BiGaO3 (Pcca), +1.5% biaxial strain in the (010) plane
functional: B1WC
calculated min. direct gap: 3.047 eV